DFT results

With CCSD(T)//ωB97X-D3(BJ), we obtain for the reaction BH3(PH3)(g) + e⁻ → BH2(PH3)⁻(g, rearranged) + H(g) (remark: not checked against measurements) a thermochemical reaction threshold ΔE(0 K) of 0.97 eV.
With r2SCAN+rVV10, we obtain for an m-Hf0.5Zr0.5O2 (-101) slab in vacuum (P21/c, 4 cation layers) (alternating Hf/Zr atomic layers, clean surfaces) (remark: this method missed its lab check; the film left that phase as it relaxed, and what it became depends on the search) a bulk-referenced out-of-plane strain between cation planes 1 and 2 (labeled from the surface, two-face average) of -9.3 % and a bulk-referenced out-of-plane strain between cation planes 2 and 3 (labeled from the surface, two-face average) of -16.8 %.
With LAK on r2SCAN geometries, we obtain for an O atom (bonded to 2 In, 1 Ga and 1 Zn; 3.73 Å from the defect) (the higher in coupling of 2 such) at interstitial H (charge +1; as a hydroxyl; nearest metals Zn at 2.3 Å, Zn at 2.4 Å, In at 2.5 Å, Ga at 2.7 Å and Ga at 3.4 Å) in amorphous InGaZnO4 of low density (5.53 g/cm³) (remark: such values missed their lab check; a learned potential made the glass) a C_Q(¹⁷O) of 3.64 MHz.
Calculations on O-site C complexed with O-site S (C_O–S_O) in monoclinic HfO2 (No. 14) (charge +1, at a 3-fold site of O, C1 symmetry, atom: the defect's C, with 1 S, 3 Hf and 2 O as neighbours) with r²SCAN yield an Einstein frequency along the stiffest axis (all other atoms fixed) of 767 cm^-1, a ν̃_E (intermediate-stiffness axis, all other atoms fixed) of 626 cm^-1 and a lowest vibrational wavenumber from the single-atom partial Hessian (all other atoms frozen) of 388 cm^-1.
With LC-ωPBE-D3(BJ)/SMD//B3LYP-D4, we obtain for the aqueous-phase reaction of F⁻ with SiHF2-SiH3 (Si cluster model) that breaks the Si-Si bond (explicit solvation by 3 further H2O, 1 mol dm⁻³ etchant, by an associative mechanism) (remark: this method missed its lab check) a ΔG_RC relative to isolated reactants (T = 25 °C) of 34.3 kJ/mol, a G(TS1) − G(separated reactants) for Si–F formation at 25 °C of 32.9 kJ/mol, a Gibbs free energy of the first intermediate (adduct) relative to the separated reactants at 25 °C of -7.3 kJ/mol, a ΔG‡(TS2) with respect to the separated reactants for Si–O bond formation at 25 °C of 27.8 kJ/mol, a ΔG(separated reactants → adduct Int2) at 25 °C of 24.8 kJ/mol and a Gibbs energy of the third transition state relative to the separated reactants (Si-Si breaks, 25 °C) of 76.2 kJ/mol.
Calculations on one V atom on free-standing monolayer 1H-TaS2 with two S vacancies, one in each face and as close as they can be (where it lands, in a periodic sheet of 46 atoms) with rev-vdW-DF2 yield a WF, atom side of 5.53 eV.
With B2GP-PLYP-D3(BJ)//ωB97X-D3(BJ), we obtain for gaseous AlMeI2 (name: diiodo(methyl)aluminium) a vertical IE of 9.37 eV and an IE_ad of 9.04 eV.
With HSE, we obtain for the Mg interstitial (Mg_i) in Si2CN4 (No. 41) (remark: a lower state may be missing; the carriers may be the host's own; a further charge may be stable; this method missed its lab check) a q_max (stable charge states) of 2 e and a lower end of the stable charge-state range of 0.00 e.
With PBE0-D3(BJ), we obtain for gaseous W(vinyl)Cl5 a d(W-C), centre to ligand of 2.094 Å, a minimum W-Cl distance from the central atom to a ligand of 2.275 Å, a r_max(W–Cl), central atom to ligand of 2.316 Å, an intrinsic atomic orbital partial charge on the central tungsten of 1.38 e and a QTAIM charge on the central W of 2.53 e.
Calculations on α-NaHg (crystal structure from r2SCAN, cell edges c, a, b in order of increasing length) with LAK + Boltzmann transport with a constant relaxation time (remark: the same calculation in r2SCAN missed its lab check on Hall coefficients for a constant mean free path; so anisotropic that a polycrystal's value can lie far from the mean) yield a weak-field ordinary Hall coefficient at 295 K with the magnetic field along the a axis of -2.10 ×10⁻¹⁰ m³/C, a weak-field ordinary Hall coefficient at 295 K with the magnetic field along the b axis of -2.70 ×10⁻¹⁰ m³/C, a R_H (ordinary, B → 0, B ∥ c, T = 295 K, negative if electron-like) of -2.48 ×10⁻¹⁰ m³/C and a directionally averaged low-field Hall coefficient R_0 at T = 295 K of -2.42 ×10⁻¹⁰ m³/C.
Calculations on the process HfF(NH3)(g) + e⁻ → Hf(NH3)(g) + F⁺(g) + 2e⁻ with ωB97M-V//ωB97X-D3(BJ) (remark: not checked against measurements) yield a thermochemical reaction threshold ΔE(0 K) of 24.63 eV.
With r2SCAN+rVV10, we obtain for the reaction Si-Si + NH3 → Si-NH2 + H-Si of one molecule with one Si-Si bond in non-crystalline SiOₓ of composition x = 1.5 (Si44O66 cell) (at one representative 2.29 Å bond, attacked Si coordinated to 2 O and 2 Si, leaving Si coordinated to 1 O and 3 Si at 101°, 104° and 110° to that bond) (remark: barely checked against measurements; the glass is a bond-switching model; other bonds change too; probably about 0.2 eV too low, to judge by coupled cluster on molecules) a reaction barrier measured from the free molecule and the empty glass of 2.64 eV and an activation energy relative to the molecule's lowest-energy state next to the bond of 3.29 eV.
Calculations on an isolated pair of neutral Ti and Ag atoms (lowest electronic state found, head-on collision, by centre-of-mass energy) with scalar-relativistic Hartree-Fock (remark: not checked against measurements) yield a closest-approach distance at 1 eV of 2.222 Å, a closest-approach distance at 3 eV of 1.986 Å, a closest-approach distance at 10 eV of 1.664 Å, a closest-approach distance at 30 eV of 1.360 Å, a closest-approach distance at 100 eV of 1.060 Å and a closest-approach distance at 300 eV of 0.818 Å.
Calculations on N trapped at a vacancy in Ti (P63/mmc) (N next to 6 Ti) with r²SCAN (remark: rough, from a coarse k-mesh) yield a defect relaxation volume of -0.3 Å3.
Calculations on Ti(CH3)2Cp adsorbed on Si-terminated TiSi(210) (axes b < c < a) with optB88-vdW//rev-vdW-DF2 (remark: the same calculation in rev-vdW-DF2 missed its lab check) yield a formation energy with Ti(s), CH4(g) and H2(g) as reference states of 4.49 eV.
Calculations on the reaction SiIOCH(CH2N(CH3)2)(CH3)* → dmap* + SiI* on Ni-terminated δ-Ni2Si(100) (axes b < a < c) (dmap: 1-dimethylamino-2-propoxide) with harmonic transition-state theory on rev-vdW-DF2 (remark: this method missed its lab check on barriers; a bond is so stretched that an adsorbate may be little more than its pieces; further bonds break past the saddle) yield a log10 of the reverse reaction rate per site in s⁻¹ at unit coverages and 300 °C of 6.3.